Simulation summary

With r²SCAN+rVV10, we obtain for Bi2I5Cl (space group P1) a volume of 41.5 A^3/atom.

With r²SCANh, we obtain for Al1 In1 O4 Si1 (space group P2<sub>1</sub>/c, no. 14) a computed band gap of 3.11 eV.

With r²SCAN+rVV10, we obtain for δ-NH<sub>4</sub>Br a net spin moment of 0.00 μB/atom.

With Boltzmann equation in r²SCAN, we obtain for tolovkite (IrSbS) (temperature: 300) a r²SCAN-calculated mean κ<sub>ph</sub> at room temperature of 22.7 W m-1 K-1.

With r²SCAN, we obtain for Na3PdC2 (space group P-31m) a crystallographic density D<sub>x</sub> of 2.52 g/cm3, an energy above the convex hull of competing phases of 60 meV/atom, an atomisation energy per atom of 3.74 eV atom⁻¹ and a total DOS at the Fermi energy of 0.09 per eV per atom.

With r²SCAN+rVV10, we obtain for BiOI (space group Pnma) an ε(0) of 26.8.

Calculations on Al1 Ga2 In1 Se4 (space group P3m1, no. 156) with rev-vdW-DF2 yield a volume of 26.2 A^3/atom.

With r²SCAN, from the optical spectrum, we obtain for YGaC3 (space group P6/mmm) an ω<sub>p</sub>,intra of 3.83 eV.